Simulation summary

According to HISS, orthorhombic Zr$_2$Zn$_3$In$_3$ (space group Pmmm) has an electronic density of states near the Fermi level (within about 0.4 eV) of 0.230 states/eV per atom.
At the optB88-vdW level, Sn substituting for Zn in Mg4NiZn (space group Fmmm) (1 in 4) shows an electronic density of states near the Fermi level (within about 0.4 eV) of 0.399 states/eV per atom.
At the vdW-DF-cx level, the neutral Sr vacancy (V$_\text{Sr}$) (site 1 of 2) in rhombohedral Sr$_2$RuGa (space group R3m) (28-atom simulation cell) shows an electronic density of states near the Fermi level (within about 0.4 eV) of 0.677 states/eV per atom.
According to r2SCAN, hexagonal Zr$_5$Pb$_3$Te (space group P6$_3$/mcm) has an electronic density of states near the Fermi level (within about 0.4 eV) of 0.469 states/eV per atom.
According to r2SCAN, the neutral Nb vacancy (V$_\text{Nb}$) in monoclinic TaNb$_4$Ga$_3$ (space group C2/c) (32-atom simulation cell) has an electronic density of states near the Fermi level (within about 0.4 eV) of 0.605 states/eV per atom.
At the optB88-vdW level, a neutral Al-on-Pd antisite in Ca3Pd4Al4 (space group I-42m) (33-atom cell) shows an electronic density of states near the Fermi level (within about 0.4 eV) of 0.438 states/eV per atom.
At the optPBE-vdW level, Ti$_2$ZnN MAX phase shows an electronic density of states near the Fermi level (within about 0.4 eV) of 0.578 states/eV per atom.
According to mBEEF, a Mg-on-Ti substitution (Mg$_\text{Ti}$) (site 1 of 2) in tetragonal TiAl$_3$ (space group I4/mmm) (12.5% Mg substitution) has an electronic density of states near the Fermi level (within about 0.4 eV) of 0.371 states/eV per atom.
According to PBEsol, orthorhombic TaNb$_3$Ru$_2$ (space group Amm2) (remark: doubtful: the average over energy may be far from the value at the Fermi level itself, and can even change the other way) has an electronic density of states near the Fermi level (within about 0.4 eV) of 0.859 states/eV per atom.
According to vdW-DF2, the neutral Zn vacancy (V$_\text{Zn}$) (site 1 of 3) in monoclinic SrMg$_2$Zn$_9$ (space group C2/m) (36-atom simulation cell) has an electronic density of states near the Fermi level (within about 0.4 eV) of 0.268 states/eV per atom.
At the r²SCAN+SOC level, the neutral Sn vacancy (V$_\text{Sn}$) in tetragonal Mg$_2$TiSn (space group P4/mmm) (32-atom simulation cell) shows an electronic density of states near the Fermi level (within about 0.4 eV) of 0.615 states/eV per atom.
At the WC level, a neutral Ag vacancy in AgAl2Te4 (space group P-42m) (28-atom cell) shows an electronic density of states near the Fermi level (within about 0.4 eV) of 0.221 states/eV per atom.
At the vdW-DF2 level, a Sc-on-Nb substitution (Sc$_\text{Nb}$) in tetragonal CaNb$_2$Ir$_2$ (space group I4/mmm) (substitution level 1/10) shows an electronic density of states near the Fermi level (within about 0.4 eV) of 0.594 states/eV per atom.
At the PBEsol level, monoclinic Pt$_3$Ag$_2$ (space group C2/m) shows an electronic density of states near the Fermi level (within about 0.4 eV) of 0.830 states/eV per atom.
At the r²SCAN+SOC level, the neutral Ta vacancy (V$_\text{Ta}$) in tetragonal HfTa$_2$Si$_2$ (space group P4/mbm) (30-atom simulation cell) shows an electronic density of states near the Fermi level (within about 0.4 eV) of 0.316 states/eV per atom.
At the r²SCAN+SOC level, a Sr-on-In substitution (Sr$_\text{In}$) (site 1 of 3) in hexagonal Pt$_3$In$_2$ (space group P6$_3$/mmc) (substitution level 1/16) shows an electronic density of states near the Fermi level (within about 0.4 eV) of 0.276 states/eV per atom.
According to MS-PBEl, Mn5Cr3Co4Ge4 (space group P-43m) (remark: doubtful) has an electronic density of states near the Fermi level (within about 0.4 eV) of 0.279 states/eV per atom, a spin polarization near E$_F$ of 92.52 % and a maximum local spin moment of 3.041 μ_B.
According to r²SCAN+SOC, tetragonal Ca$_2$PtAuN (space group P4/mmm) has an electronic density of states near the Fermi level (within about 0.4 eV) of 0.401 states/eV per atom.
At the optPBE-vdW level, tetragonal TaCuGa$_2$ (space group P4/mmm) shows an electronic density of states near the Fermi level (within about 0.4 eV) of 0.238 states/eV per atom.
At the HSE06 level, a neutral Ti interstitial in Zr2TiN (space group Immm) (36-atom cell) shows an electronic density of states near the Fermi level (within about 0.4 eV) of 0.504 states/eV per atom.
According to PBEsol, the neutral Al vacancy (V$_\text{Al}$) in orthorhombic Hf$_2$FePdCu$_2$Al$_2$ (space group Pmm2) (32-atom simulation cell) has an electronic density of states near the Fermi level (within about 0.4 eV) of 0.587 states/eV per atom, a net μ$_{spin}$ per cell of 0.000 μ_B and a maximum local spin moment of 1.285 μ_B.
According to PBEsol, the neutral C vacancy (V$_\text{C}$) in hexagonal W$_2$Cr$_2$CN$_3$ (space group P-6m2) (32-atom simulation cell) has an electronic density of states near the Fermi level (within about 0.4 eV) of 0.528 states/eV per atom.
According to r²SCAN+SOC, a vanadium-on-Ta substitution (site 1 of 2) in trigonal Hf$_3$Ta$_2$NbC$_6$ (space group P3m1) (substitution level 1/6) has an electronic density of states near the Fermi level (within about 0.4 eV) of 0.252 states/eV per atom.
According to MS0, the neutral Ni vacancy (V$_\text{Ni}$) (5-fold site) in tetragonal SrNi$_2$Sb$_2$ (space group P4/nmm) (30-atom simulation cell) has an electronic density of states near the Fermi level (within about 0.4 eV) of 0.537 states/eV per atom.
According to optPBE-vdW, a neutral Te vacancy in Y8Si3Te3Se (space group R-3m) (30-atom cell) has an electronic density of states near the Fermi level (within about 0.4 eV) of 0.505 states/eV per atom.
According to LDA, Ir substituting for Pt (4-fold site) in Ca2Pt3AlSi4 (space group C222) (1 in 9) has an electronic density of states near the Fermi level (within about 0.4 eV) of 0.387 states/eV per atom.
According to r²SCAN+rVV10, monoclinic Ba$_6$RuPtPd$_8$Au$_8$ (space group P2) has an electronic density of states near the Fermi level (within about 0.4 eV) of 0.387 states/eV per atom and an enthalpy of mixing ΔH$_{mix}$ from the P2 end members Ba$_3$PtPd$_4$Au$_4$ and Ba$_3$RuPd$_4$Au$_4$ of -6.273 meV/atom.
At the HSE06 level, a Cl-on-N substitution (Cl$_\text{N}$) (next to 3 Nb and 3 Ta) in hexagonal TaNb$_2$CN$_2$ (space group P-6m2) (substitution level 1/16) shows an electronic density of states near the Fermi level (within about 0.4 eV) of 0.226 states/eV per atom.
According to PBEsol, the neutral Zn vacancy (V$_\text{Zn}$) (site 1 of 2) in tetragonal Zr$_4$Zn$_3$Al (space group P4/mmm) (32-atom simulation cell) has an electronic density of states near the Fermi level (within about 0.4 eV) of 0.806 states/eV per atom.
At the LDA level, chlorine incorporated on the nitrogen sublattice (Cl(N)) (site 1 of 2) in Ti4AuN3 (space group P63/mmc) (16.7% Cl substitution) shows an electronic density of states near the Fermi level (within about 0.4 eV) of 0.565 states/eV per atom.
According to vdW-DF-cx, the neutral Y vacancy (V$_\text{Y}$) in trigonal SrYPt$_2$P$_2$ (space group P-3m1) (24-atom simulation cell) has an electronic density of states near the Fermi level (within about 0.4 eV) of 0.544 states/eV per atom.
According to optB88-vdW, a neutral Ge interstitial in SrRuGe3 (space group P63/mmc) (30-atom cell) (remark: doubtful: the average over energy may be far from the value at the Fermi level itself, and can even change the other way) has an electronic density of states near the Fermi level (within about 0.4 eV) of 0.274 states/eV per atom.